Calculations on an O atom (of a hydroxyl; neighbours In at 2.21 Å (which has 5 O), In at 2.25 Å (6 O); H at 0.968 Å; 0.97 Å from the defect) at interstitial H (charge -1; as a hydroxyl; nearest metals In at 2.6 Å, In at 2.6 Å, Zn at 2.7 Å, Zn at 2.8 Å and Zn at 3.0 Å) in amorphous 2:1:2 indium-gallium-zinc oxide with HSE06 ΔSCF on r2SCAN geometries (remark: a learned potential made the glass; it may ionize in a larger cell; metals trap two of the electrons, and in HSE06 such forms are almost never as stable as charge +1; includes a lasting rearrangement of the glass; without the cell's charged background, about 0.2 eV higher per unit of positive charge) yield an O 1s chemical shift in binding energy, referenced to the average of all O sites in the defect-free film of 1.25 eV. With harmonic transition-state theory on rev-vdW-DF2, we obtain for the reaction MoOF* → MoO* + F* on Mo(321) (remark: this method missed its lab check on barriers) a base-10 logarithm of the forward reaction rate constant in s⁻¹ at 200 °C of 8.2, a base-10 logarithm of the forward reaction rate constant in s⁻¹ at 300 °C of 9.0, a base-10 logarithm of the forward reaction rate constant in s⁻¹ at 400 °C of 9.6 and a log10 of the backward rate constant in site⁻¹ s⁻¹ at 300 °C and unit coverages of 4.6. With LC-ωPBE-D3(BJ)/SMD//B3LYP-D4, we obtain for the aqueous cleavage of the Y-O bond of Y(OH)2(H2O)-OSi(OH)3 (a cluster model of a silicate of Y) by water (hydrolysis in pure H₂O, 3 explicit waters in addition to the reactants) (remark: this method missed its lab check; the metal has fewer neighbors than in many solids, so may react far more easily than its film; the metal may hold too few waters; ωB97M-V's barriers on metals are below measured ones; forms with a further bridge, which can be much lower, were left out) a Gibbs free energy barrier at 25 °C (largest rise from the reactants or any preceding minimum) of 45.6 kJ mol⁻¹ and a common logarithm of the transition-state theory (TST) rate per bond per second in pure water at 25 °C of 4.8. With DFT (PBEsol), we obtain for rutile TiO2 with 2 La_Ti and 1 V_O per 8-f.u. cell ((001) film, 0% biaxial misfit strain, most stable of the configurations tested, P1 phase, ideal rutile frame with a ≤ b) (remark: the same calculation in r2SCAN+rVV10 missed its lab check; the rutile cell is partly reconstructed; r2SCAN+rVV10 missed a lab check of how strain shifts anatase's soft mode; undoped rutile TiO2 comes out much too soft) an ω_soft (E ∥ a) of 180 1/cm, a soft-mode frequency along the b axis of 226 1/cm, a soft-mode frequency along the c axis of 119 1/cm, a soft-mode fraction of the ionic dielectric constant along a of 0.12, a relative contribution of the soft mode to the lattice dielectric constant along b of 0.12 and a relative weight of the soft mode in the phonon part of the permittivity (E ∥ c) of 0.11. Calculations on a Zn atom (bonded to 4 O; 3.14 Å from the defect) at an O vacancy (charge 0; the missing O was bonded to 1 Ga and 2 Zn; nearest metals Ga at 1.4 Å, Zn at 1.8 Å, Ga at 2.9 Å, Zn at 3.1 Å and Ga at 3.8 Å) in low-density a-InGaZnO4 model with ρ = 5.53 g·cm⁻³ with DFT (r2SCAN) (remark: not checked against measurements; a learned potential made the glass; with the core hole its sign may differ) yield an initial-state Zn 1s core-level shift (CLS) from the mean Zn binding energy in the defect-free film of 0.26 eV and a defect-induced initial-state shift in the Zn 1s binding energy of the same atom of 0.53 eV. Calculations on a Ga atom (bonded to 4 O at 1.81 to 1.91 Å) (the lower in coupling of 2 such) in amorphous 2:2:1 indium-gallium-zinc oxide (defect-free, melt-quenched sample 8) with DFT (r2SCAN) (remark: such values missed their lab check; a learned potential made the glass) yield a NQCC C_Q for Ga-71 of -22.8 MHz and a quadrupolar asymmetry of 0.30. With DFT (r2SCAN), we obtain for Ta (Im-3m, no. 229) ([-1-11] shear on (112) at fixed hydrostatic p = 4 GPa, other σ_ij relaxed, σ and ε taken with respect to the unsheared state at p) (remark: past the first instability in r2SCAN) a minimum eigenvalue of the acoustic tensor at 17.5% shear strain of 7.6 GPa. With harmonic transition-state theory on optB88-vdW//rev-vdW-DF2, we obtain for the reaction SiClF* → SiCl* + F* on Si-terminated NiSi2(111) (remark: the same calculation in rev-vdW-DF2 missed its lab check on barriers) a base-10 logarithm of the forward reaction rate constant in s⁻¹ at 200 °C of 5.5, a base-10 logarithm of the forward reaction rate constant in s⁻¹ at 300 °C of 6.8, a base-10 logarithm of the forward reaction rate constant in s⁻¹ at 400 °C of 7.6 and a log10 of the backward rate constant in site⁻¹ s⁻¹ at 300 °C and unit coverages of 5.1. With HSE06 on r2SCAN geometries, we obtain for a Zn atom (bonded to 4 O; to 5 O without the defect; 3.11 Å from the defect) at an O vacancy holding two H (charge 0; as two H on metals; the missing O was bonded to 2 In and 2 Zn; nearest metals Zn at 1.8 Å, In at 2.2 Å, In at 2.4 Å, Zn at 3.0 Å and Ga at 3.4 Å) in amorphous 1:1:2 indium-gallium-zinc oxide (remark: such values missed their lab check; a learned potential made the glass) a ⁶⁷Zn C_Q of -27.2 MHz. Calculations on an O atom (bonded to 1 In, 1 Ga and 2 Zn; to 1 In, 1 Ga and 1 Zn without the defect; 2.50 Å from the defect) at an O vacancy holding two H (charge 0; as two H on metals; the missing O was bonded to 1 In, 1 Ga and 1 Zn; nearest metals Zn at 1.5 Å, Ga at 2.0 Å, In at 2.2 Å, Ga at 2.8 Å and Zn at 3.7 Å) in amorphous 2:1:1 indium-gallium-zinc oxide with HSE06 on r2SCAN geometries (remark: such values missed their lab check; a learned potential made the glass) yield a NQCC C_Q for ¹⁷O of -3.04 MHz. Calculations on HfCl4 adsorbed on a full inhibitor layer of acetylacetone (enol) (bound by Hacac + OH* → C5H7O2* + H2O; 2.8 per nm²) on Cu native-oxide surrogate, Cu2O(100) with 5.6 bridging OH per square nanometer (1.43 nm² periodic slab model) with transition-state theory on HSE06-D3(BJ)//r2SCAN+rVV10 (remark: not checked against measurements; with estimated vibrations) yield a log10(k_des/s⁻¹) for molecular desorption at 150 °C of 12.6. Calculations on charge-compensated Sc-doped tetragonal Hf0.5Zr0.5O2 (P42/nmc) with Sc on 6.25% of cation sites and vacancies on 1.56% of O sites (fully relaxed, single Hf15Zr15Sc2O63 SQS) with HSE06 on r2SCAN+rVV10 geometries (remark: the same calculation in r2SCAN+rVV10 missed its lab check) yield a relative energy with respect to the ferroelectric Pca2_1 phase of 36.8 meV per formula unit. With CCSD(T)//ωB97X-D3(BJ), we obtain for gaseous InBr2I (name: dibromoiodoindium) (remark: not checked against measurements) a vertical ionization potential of 10.03 eV, an adiabatic ionization energy of 9.76 eV and an EA_adiab of 2.42 eV. With DFT (r2SCAN), we obtain for wurtzite GaN alloyed with Zn and Mo at 6.25% and 2.08% of the cation sites, respectively (fully relaxed, single Ga44Zn3MoN48 SQS) (remark: the same calculation in r2SCAN+rVV10 missed its lab check) a high-frequency dielectric constant perpendicular to the c axis of 5.68 and an out-of-plane optical dielectric constant (parallel to c) of 5.92. With r2SCAN+rVV10, we obtain for the reaction HF(g) → HF(surface, split or whole) on hydroxylated α-cristobalite SiO2(101) (4.9 single silanols/nm²) after adsorption of 2.5 HF/nm² (in-plane supercell area: 1.63 nm2) (remark: not checked against measurements) a coverage-averaged reaction energy, 0 → this coverage of -1.08 eV and an average reaction energy from 1.2 per nm² to this coverage of -1.11 eV. Calculations on a Hf atom (bonded to 6 O at 1.98 to 2.21 Å; 2.1 Å from the defect's centre; 5.4 Å into the amorphous HfO2 from the electrode's outer plane) at an O vacancy (4.2 Å into the amorphous HfO2 from the electrode's outer plane) in a stack of amorphous HfO2 between TiN(001) electrodes with 5.2 more O per nm² with LAK ΔSCF on r2SCAN geometries (remark: atoms' shifts narrowly missed their lab check; one small model of the interface; the stack has a lower, rebuilt form; includes a wider rearrangement of the stack; the frozen core made Hf's shifts 21% too large in test molecules) yield a ΔBE (Hf 4f, same atom, with defect minus without) of 0.29 eV.